{"compound": "Q³ α-cristobalite SiO2(101) surface (4.9 SiOH nm⁻²)", "system": "gain peak (mostly the O-H stretch of weakly hydrogen-bonded OH bonded to Si; the 3rd highest in wavenumber of 3 such) in the infrared difference spectrum (after less before, reacting groups only, field normal to the surface, 20 cm-1 line width) of the step O-MoOCl3* + H → O-MoOCl2* + HCl (earlier: MoOCl4 binds at O-H and loses Cl as HCl), 1.6 nm² cell", "method": "r2SCAN+rVV10", "remark": "such values missed their lab check in r2SCAN+rVV10; the product may have lower forms", "band position (harmonic approximation) [cm^-1]": 3702}
{"compound": "[CeF4(H2O)3]⁻ anion in water", "system": "distorted capped trigonal prismatic, doublet", "method": "B3LYP-D4/C-PCM with no outer waters", "largest harmonic vibrational wave number ν̃ [cm^-1]": 3820}
{"compound": "H interstitial defect in the vicinity of the orthorhombic HfO2(100)/a-SiO2 interface", "system": "1.5 Å into the amorphous SiO2 from interface 2, bonded to 1 O at charge +1, bonded to 1 Hf + 1 Si at charge -1", "method": "TASK", "remark": "one site in one model; shallow levels aren't counted; its depth differs with its charge", "favoured charge state with the Fermi level at the valence band edge of orthorhombic HfO2 [e]": 1, "stable charge state (EF at CBM of orthorhombic HfO2) [e]": -1}
{"compound": "Si", "system": "gallium–cobalt defect pair (Ga_Si–Co_i), charge 0, spin 1, about C3v symmetry, nucleus: Si with 4 Si at 2.35 to 2.36 Å, 4.55 Å from the atom with the most spin, mean of 3 alike", "method": "hybrid DFT (HSE06)", "N↑ − N↓ in the atom's Voronoi cell [electrons]": 0.006, "PAW-sphere s spin population of the atom [electrons]": 0.001, "p-orbital spin population in the atom's PAW sphere [electrons]": 0.002}
{"compound": "non-polar orthorhombic HfO2 (space group Pbcn) co-doped with 9.38 cat.% Ga and 9.38 cat.% V", "system": "stress-free, one quasi-random Hf26Ga3V3O64 cell", "method": "r2SCAN+rVV10", "mean Bader charge on Ga atoms [e]": 2.04, "mean Bader charge on Hf atoms [e]": 2.73, "mean Bader charge on V atoms [e]": 2.38, "mean Bader charge on O atoms [e]": -1.32}
{"compound": "aqueous Ge–O bond-breaking reaction between H2O and Ge(OH)F2-OSiH3 (a molecular model of the oxide of SiGe)", "system": "3 further explicit waters, in pure water, associative path", "method": "PBE0-D3(BJ)/SMD//B3LYP-D4", "remark": "this method missed its lab check; in ωB97M-V/SMD it lies below a neighboring minimum, so is no barrier from that side", "free energy at 25 °C of the third activated complex (2 hydrogen transfers) with the separated reactants taken as zero [kJ mol⁻¹]": 15.3, "ΔG(TS4) vs. separated reactants (H transfer, 25 °C) [kJ mol⁻¹]": 16.7}
{"compound": "amorphous TiSi2O6", "system": "one N2 molecule", "method": "transition-state theory on r2SCAN on r2SCAN+rVV10 geometries", "remark": "not checked against measurements; a learned potential made the glass; uncertain by an order of magnitude or more; a real film may be far more permeable", "log10 permeability in mol/(m s Pa) at 25 °C (dilute-gas limit, median of 5 cells)": -38.8, "log10 permeability in mol/(m s Pa) at 200 °C (dilute-gas limit, median of 5 cells)": -30.1, "log10 permeability in mol/(m s Pa) at 400 °C (dilute-gas limit, median of 5 cells)": -25.7, "log10 permeability in mol/(m s Pa) at 900 °C (dilute-gas limit, median of 5 cells)": -21.1}
{"compound": "subsurface interstitial O under the Si-terminated C49-TiSi2(021) surface", "system": "axes a < c < b, the most weakly bound atom of an adsorbed layer of 4.9 O atoms/nm² (4 per cell), with the others left on the surface, most stable site 2.37 to 4.73 Å deep", "method": "RPBE on rescaled rev-vdW-DF2 geometries", "remark": "the same calculation in rev-vdW-DF2 missed its lab check on pure metals; the real surface would probably be partly covered by its own adatoms", "energy with respect to surface-adsorbed O [eV]": 3.16}
{"compound": "amorphous In-Ga oxide (In:Ga = 2:1)", "system": "O atom (bonded to 2 In and 2 Ga at 1.89 to 2.31 Å), defect-free, quenched sample 6", "method": "LAK on r2SCAN geometries", "remark": "such values missed their lab check; a learned potential made the glass", "¹⁷O NMR quadrupolar coupling parameter C_Q [MHz]": 2.31}
{"compound": "gaseous RuF2(OH)", "system": "name: difluoro(hydroxo)ruthenium", "method": "binary-encounter-Bethe (BEB) theory on G0W0 levels//ωB97X-D3(BJ)", "remark": "not checked against measurements", "total electron ionization (EI) cross-section maximum [Å²]": 9.79, "electron energy E_max at peak ionization cross section [eV]": 99}
{"compound": "amorphous In-Ga-Zn-O (In:Ga:Zn = 1:3:2)", "system": "defect-free", "method": "HSE06 ΔSCF on r2SCAN geometries", "remark": "such values missed their lab check; a learned potential made the glass", "ΔΔE_B(O 1s − In 3d), atom-averaged, relative to crystalline In2O3, highest of 8 quenched samples [eV]": 0.41, "1-standard-deviation spread of the change in the mean oxygen 1s minus indium 3d binding energy difference over 8 quenched samples [eV]": 0.12, "shift in mean EB(O 1s) − EB(Zn 2p) with respect to crystalline ZnO, mean over 8 quenched samples [eV]": -0.21, "lowest shift among 8 quenched samples in the mean O 1s minus Zn 2p binding-energy difference, referenced to crystalline ZnO [eV]": -0.31, "ΔΔE_B(O 1s − Zn 2p), atom-averaged, relative to crystalline ZnO, highest of 8 quenched samples [eV]": -0.09, "1-standard-deviation spread of the change in the mean oxygen 1s minus zinc 2p binding energy difference over 8 quenched samples [eV]": 0.07}
{"compound": "arsenic atom replacing tungsten in a free-standing 2H-WS2 monolayer", "method": "rev-vdW-DF2", "remark": "such values missed their lab check", "(+/0) level relative to the valence band maximum [eV]": -0.01, "donor ionization energy (+/0) [eV]": 1.87, "position of the +1/0 defect transition level relative to E_vac [eV]": -5.94, "acceptor ionization energy (0/-) [eV]": 0.94, "(0/-) level's depth below the conduction band minimum [eV]": 0.92, "position of the 0/-1 defect transition level relative to E_vac [eV]": -4.99}